Calculated properties

[rev-vdW-DF2//r2SCAN+rVV10] H-terminated Si0.5Ge0.5(100)-(2×1) surface with one H per dimer atom, etch step (*Ge)2(*GeH)SiH + HCl(g) → (*Ge)2SiHCl + *GeH2 (HCl breaking the Si-Ge dimer bond), initial bond lengths at one Si site: Si–H 1.49 Å, Si–Ge 2.38, 2.39, 2.44 Å, cell area 1.22 nm² (remark: r2SCAN+rVV10 missed its lab check on barriers; one random arrangement of the alloy): intrinsic activation energy (relative to the adsorbed reactant) = 1.20 eV, apparent activation barrier relative to the separated reactants = 1.07 eV, reverse barrier = 1.85 eV, highest overall barrier between any state and a later state on the energy profile = 1.20 eV
[optB88-vdW//r2SCAN+rVV10] silicon (100)-(2×1) surface in which every dimer carries one OH group and one hydrogen atom (OH always on the same side of the row), reaction O-[C3H9Si]* + Ru(EtCp)2 → O-Ru(EtCp)* + [C3H9Si]EtCp (Ru(EtCp)2 = bis(ethylcyclopentadienyl)ruthenium) at a full inhibitor layer of (dimethylamino)trimethylsilane (bound by SiMe3(NMe2) + H* → SiC3H9* + C2H7N; 3.4 per nm²), 1.18 nm² surface unit cell (remark: not checked against measurements; crowded by its periodic images; from a constrained structure, not a true saddle): E_a from the adsorbed state = 6.69 eV
[rev-vdW-DF2//r2SCAN+rVV10] amorphous Al2O3 with 7.2×10¹⁴ OH/cm², reaction PH3 → PH2* + H*, 1.11 nm² surface unit cell (remark: r2SCAN+rVV10 missed its lab check on barriers; includes a surface proton's move; one patch of a glass that a learned potential made; the slab has a lower form): E_a from the adsorbed state = 2.24 eV
[RPBE//r2SCAN+rVV10] amorphous HfO2 with 6.7 OH per nm², reaction O-H* + AlMe2(OiPr) → O-AlMe(OiPr)* + CH4 (first ligand exchange), 1.19 nm² cell (remark: r2SCAN+rVV10 missed its lab check on barriers; one patch of a glass that a learned potential made): activation barrier from the adsorbed state = 0.99 eV, relative energy of the transition state (zero = separated reactants) = 0.49 eV, reverse barrier from the adsorbed products = 1.76 eV
[r2SCAN+rVV10] α-cristobalite SiO2(101) with 4.9 single Si-OH groups per nm², reaction O-Mo(NtBu)2(NMe2)* + H → O-Mo(NtBu)2* + HNMe2 (ligand's removal by a hydrogen atom; following O-H* + Mo(NtBu)2(NMe2)2 → O-Mo(NtBu)2(NMe2)* + HNMe2; the grafted Mo is bonded to one O of the surface), surface cell area 1.63 nm² (remark: not checked against measurements; the surface has already gained unpaired spins): activation barrier from the adsorbed state = 0.32 eV
[r2SCAN+rVV10] stepped 4H-SiC(0001) surface with bilayer steps, H-terminated except at the reaction site, reaction C2H2(g) → C2H2* (addition to dangling bonds; one C atom bonds to each site) at an atom of a step's edge and a top atom bonded to it (bare C and bare Si), surface cell area 2.62 nm² (remark: this method missed its lab check on barriers): activation barrier from the adsorbed state = 0.05 eV, relative energy of the transition state (zero = separated reactants) = -0.59 eV, reverse barrier = 2.41 eV
[rev-vdW-DF2//r2SCAN+rVV10] p(2×2) asymmetric-dimer reconstruction of bare Ge(100), etch step CH3F(g) → CH3 (on 1 Ge) + F (on 1 Ge) (CH3F breaking its C-F bond), surface unit cell of 1.28 nm² (remark: not checked against measurements): intrinsic activation energy (relative to the adsorbed reactant) = 0.50 eV, apparent activation barrier relative to the separated reactants = 0.19 eV, reverse barrier = 2.11 eV, highest overall barrier between any state and a later state on the energy profile = 0.50 eV
[HSE06-D3(BJ)//r2SCAN+rVV10] H-terminated Si(001)-(2×1) apart from the reaction site, with one subsurface Ga atom directly below the reaction site, reaction B2H6(g) → BH3* + BH3(g) (dissociative adsorption) at the two atoms of one dimer (bare Si and bare Si), surface cell area 2.36 nm² (remark: r2SCAN+rVV10 missed its lab check on barriers; a lower path may exist; no saddle was found): activation barrier from the adsorbed state = 1.66 eV, effective energy barrier including the desorption step (largest climb from any state to any later state) = 1.66 eV
[r2SCAN+rVV10] clean TiN(100), reaction Mo(PhEt)2 → Mo(PhEt)* + PhEt* (Mo(PhEt)2 = bis(ethylbenzene)molybdenum) at a full inhibitor layer of ethanol (bound by EtOH → C2H5O* + ½ H2; 6.7 per nm²), 1.78 nm² surface unit cell (remark: not checked against measurements; a structure isn't fully relaxed; a surface atom is drawn up, over an unknown barrier; from a constrained structure, not a true saddle; its electronic state is in doubt): E_a from the adsorbed state = 8.23 eV
[RPBE//r2SCAN+rVV10] β-Si3N4(0001) with a NH2 coverage of 6.0 nm⁻² and a NH coverage of 6.0 nm⁻², etch step (*N)2SiF2 + H2O(g) → (*N)SiF2(OH) + *NH (H2O breaking the Si-N back bond; once the site has reacted with 1 HF; the site also has a dative bond to *NH2), surface unit cell of 1.50 nm² (remark: r2SCAN+rVV10 missed its lab check on barriers; a higher saddle may lie on the way): intrinsic activation energy (relative to the adsorbed reactant) = 1.35 eV, apparent activation barrier relative to the separated reactants = 1.20 eV, reverse barrier = 1.31 eV
[optB88-vdW//r2SCAN+rVV10] hydroxylated monoclinic ZrO2(-111), with 4.5 bridging OH per nm², reaction C6H11O* + H* → C6H12O at a full inhibitor layer of 3-hexyne (bound by hexyne + H* → C6H11*; 3.0 per nm²), 1.33 nm² cell (remark: r2SCAN+rVV10 missed its lab check on layers' densities and losses): E_a = 1.13 eV, reaction energy to the adsorbed products = 0.96 eV, energy change of reaction, with the gaseous product released from the surface = 2.31 eV, desorption energy of the gaseous by-product = 1.36 eV
[rev-vdW-DF2//r2SCAN+rVV10] AlN(0001), with NH2 on three in four of the top Al atoms and NH3 on the rest, carrying the product of N-H* + Ru(EtCp)2 → N-Ru(EtCp)* + EtCpH, reaction Ru(EtCp)* + H2 → RuH* + EtCpH, 1.00 nm² surface unit cell (remark: not checked against measurements; a higher saddle may lie on the way; the polar slab has an unscreened field; the precursor's own reaction is doubtful; the reference surface relaxed to a lower form): E_a from the adsorbed state = 1.38 eV, ΔE_TS (vs. separated reactants) = 1.30 eV